{"compound": "Fe2Be17", "space_group": "R-3m", "system": "compare: mixture", "method": "RPBE against the same mixture relaxed again", "ΔE_RPBE vs. competing-phase mixture [meV/atom]": -12}
{"compound": "CaIr₂O₅", "space_group": "Pnnm, No. 58", "system": "compare: mixture", "method": "RPBE against the same mixture relaxed again", "ΔE_RPBE vs. competing-phase mixture [meV/atom]": 22}
{"compound": "Ba₂CaRuSb₃", "space_group": "P1, No. 1", "system": "compare: mixture", "method": "RPBE against the same mixture relaxed again", "ΔE_RPBE vs. competing-phase mixture [meV/atom]": 73}
{"compound": "Zr4IrSi4", "space_group": "C2/m", "system": "compare: mixture", "method": "RPBE against the same mixture relaxed again", "ΔE_RPBE vs. competing-phase mixture [meV/atom]": 2}
{"compound": "ThNi2Ir3", "space_group": "P6/mmm", "system": "compare: mixture", "method": "RPBE against the same mixture relaxed again", "ΔE_RPBE vs. competing-phase mixture [meV/atom]": -27}
{"compound": "C₅HfW₄", "space_group": "R3m, No. 160", "system": "compare: mixture", "method": "RPBE against the same mixture relaxed again", "ΔE_RPBE vs. competing-phase mixture [meV/atom]": 93}
{"compound": "Dy₂Ge₂Sc", "space_group": "P4/mbm, No. 127", "system": "compare: mixture", "method": "RPBE against the same mixture", "ΔE_RPBE vs. competing-phase mixture [meV/atom]": 17}
{"compound": "B₈NTi₅", "space_group": "R3̄m, No. 166", "system": "compare: mixture", "method": "RPBE against the same mixture relaxed again", "ΔE_RPBE vs. competing-phase mixture [meV/atom]": 28}
{"compound": "Co8Pd", "space_group": "I4/mmm", "system": "compare: mixture", "method": "RPBE against the same mixture relaxed again", "ΔE_RPBE vs. competing-phase mixture [meV/atom]": 37}